Simulation summary

BaScP (P4/nmm), (100) surface, 10.5 Å film by HSE06 => work function Φ 2.9 eV
tetragonal Ag3Ti2(100) (P4/nmm), t_film = 10.0 Å by HSE06 => work function Φ 3.6 eV
InZnHf2, (110) surface slab, approx. thickness 8 Å, Mg instead of the outermost In by v2-sregTM => work function Φ 4.0 eV
tetragonal NiPt2Fe3(110) (P4/mmm), t_film = 11.2 Å by HSE06 => work function Φ 4.6 eV
Hf2CoGe2 (P4/mbm), (100) surface, 6.2 Å film by PBEsol => work function Φ 4.0 eV
tetragonal PtY5Se4(100) (I4/mmm), t_film = 6.0 Å by r2SCAN => work function Φ 3.0 eV
tetragonal AlPt2Mg(110) (P4/mmm), t_film = 4.1 Å by optB88-vdW => work function Φ 4.4 eV
orthorhombic PdSr2(001) (Pnma), t_film = 9.6 Å by r2SCAN => work function Φ 2.4 eV
Nb2Hf3C3N2, (110) surface slab, thickness: approx. 9 Å, indexing: ordered cell, substitution: Ge for outermost C by HSE06 => work function Φ 4.4 eV
tetragonal NiRhP(100) (P4/nmm), t_film = 8.7 Å by HSE06 => work function Φ 5.0 eV
Pd2Ni6N (Fm-3m), (111) surface, 16.9 Å film by BLYP => work function Φ 4.6 eV
monoclinic Sn5Se4(010) (P2_1/c), t_film = 8.5 Å by PBEsol => work function Φ 4.5 eV
CuScY, (110) surface slab, thickness: approx. 12 Å, indexing: ordered cell, substitution: Pd for outermost Cu by PBEsol => work function Φ 3.2 eV
orthorhombic FeTi3N(110) (Cmcm), t_film = 11.4 Å by r2SCAN => work function Φ 3.1 eV
rhombohedral HfTe2 (hafnium ditelluride) (R-3m), 2D sheet, 1-layer by r2SCAN+D3(BJ) => work function Φ 4.8 eV
Hf2CoAu (P21/m), (010) surface, 8.3 Å film by HSE06 => work function Φ 4.0 eV
hexagonal AuMn4C2As(11-20) (P-6m2), t_film = 5.9 Å by PBEsol => work function Φ 4.6 eV
hexagonal Co2La(11-20) (P6/mmm), t_film = 9.7 Å by AM05 => work function Φ 2.8 eV
La2AlSi (Pmc21), (010) surface, 6.1 Å film by rev-vdW-DF2 => work function Φ 3.4 eV
tetragonal Rh5NbMg4(110) (P4/mmm), t_film = 8.8 Å by HSE06 => work function Φ 4.4 eV
rhombohedral ZrSrPI(11-20) (R3m), t_film = 4.0 Å by v2-sregTM => work function Φ 2.7 eV
CoSb2O6 (P-31m), (10-11) surface, 9.4 Å film by PBEsol (remark: not the ground state; doubtful) => work function Φ 5.9 eV
monoclinic GaIn3Sc2N6(100) (C2/m), t_film = 14.4 Å by PBEsol => work function Φ 4.1 eV
trigonal Al6Au3Co(11-20) (P3m1), t_film = 4.2 Å by PBEsol => work function Φ 4.6 eV
AlHf2C MAX phase(10-10) (P6_3/mmc), t_film = 11.2 Å by PBEsol => work function Φ 3.9 eV
monoclinic CoCr3Te8 (C2/m), 2D sheet, 2-layer-thick film by HSE06 => work function Φ 5.6 eV
monoclinic ReTa2S5Se (Cm), 2D sheet, 1-layer by HISS+SOC (remark: doubtful) => work function Φ 6.4 eV
tetragonal MnSc2Ge2(100) (P4/mbm), t_film = 13.0 Å by r2SCAN+rVV10 (remark: not the ground state) => work function Φ 3.4 eV
tetragonal CoMnBaP2(100) (I-4m2), t_film = 3.8 Å by PBEsol => work function Φ 4.2 eV
rhombohedral InAuPd(11-20) (R-3m), t_film = 4.4 Å by HSEsol+SOC => work function Φ 4.5 eV
YIr4Ga6 (I-42m), (001) surface, 9.2 Å film by r2SCAN => work function Φ 4.7 eV
tetragonal In3PtY4(110) (P4/mmm), t_film = 12.5 Å by r2SCAN => work function Φ 3.5 eV